Simulation summary

With HSE06 ΔSCF on r²SCAN geometries, we obtain for the O atom (of those within 4 Å) whose 1s level changes most at an O vacancy (charge 0) in InGaZnO$_{4}$ (amorphous, quench rate = 270 K/ps) (remark: not checked against measurements; a learned potential made the glass; some sites may ionize in a larger cell; some sites aren't minima in HSE06; some sites include a lasting rearrangement of the glass) a mean O 1s binding energy of 32 sites minus that of all O atoms in the defect-free film of -0.08 eV, an O 1s BE shift vs. the defect-free film's O mean (lowest of 32 sites) of -1.06 eV, an O 1s binding energy minus its mean over O atoms in the defect-free film, highest of 32 sites of 0.70 eV, a 1σ spread of the O 1s core-level binding-energy shift over 32 sites of 0.47 eV, an O 1s core-level shift (CLS) from the mean O 1s binding energy of the defect-free film, averaged over the 3 sites with 2 Ga and 1 Zn nearest neighbours of 0.17 eV and an O 1s ⟨ΔE$_{b}$⟩ over the 3 sites with bonds to 2 In, 1 Ga and 1 Zn (zero at the mean O binding energy of the film without defects) of -0.15 eV.